Simulation summary

According to HSE, La2Y68Hf3Mo11O144 (space group P-1) has a theoretical band-gap energy of 3.6 eV.
At the r2SCAN+rVV10 level, In2SiO5 (space group C2/c) shows a cell volume per atom of 12 Å³ per atom.